First-principles data

SevenNet-0 (machine-learned potential) run on ScGaN2 (R-3m), (10-10) surface, 5.4 Å film finished: surface energy = 1.18 J/m²
DFT (LDA) run on In2Al3Sb5 (No. 160), (11-20) surface, film thickness 4.5 Å (remark: doubtful: it includes the strain energy of another functional's geometry) finished: surface energy = 0.52 J/m²
DFT-PBE run on BaSe2 (No. 15), (0 1 0) surface, film thickness 7.2 Å (remark: doubtful: it includes the strain energy of another functional's geometry) finished: surface energy = 0.60 J/m²
DFT-PBE run on BiP (R3m), (11-20) surface, 10.2 Å film (remark: doubtful: it includes the strain energy of another functional's geometry) finished: surface energy = 0.43 J/m²
DFT-PBEsol run on HfMoN2 (No. 187), (11-20) surface, film thickness 5.9 Å finished: surface energy = 2.47 J/m²
PET-OMAD-S (machine-learned potential) run on Mg2SnSiN4 (No. 82), (1 0 0) surface, film thickness 9.5 Å finished: surface energy = 2.90 J/m²
DFT-PBE run on PtNiSi2 (No. 31), (1 0 0) surface, film thickness 3.5 Å (remark: doubtful: it includes the strain energy of another functional's geometry) finished: surface energy = 1.51 J/m²
DFT (LDA) run on CoZnOS (No. 156), (11-20) surface, film thickness 3.4 Å (remark: doubtful: it includes the strain energy of another functional's geometry) finished: surface energy = 0.56 J/m²